First-principles data

With r2SCAN meta-GGA, we obtain for Zr3Co2RhCu3Si6 [No. 22] a mean nearest-neighbour (NN) distance of cobalt for a coordination number of 8 of 2.462 Å. Calculations on Fe3Co2Si3 [No. 65] with GGA-PBEsol yield a mean nearest-neighbour (NN) distance of cobalt for a coordination number of 8 of 2.389 Å.